formula	space group	system	method	remark	(+2/+1) thermodynamic transition level above the valence band edge [eV]	(+2/+1) thermodynamic transition level below the conduction band edge [eV]	(-2/-4) thermodynamic transition level above the valence band edge [eV]	(-2/-4) thermodynamic transition level below the conduction band edge [eV]
wurtzite BeO	P63mc	Zr on Be's site	r²SCAN with HSE06 band edges	less sure for a partly filled d or f shell; an unsure finite-size correction; the host's gap may be too narrow	5.19	4.38	8.88	0.69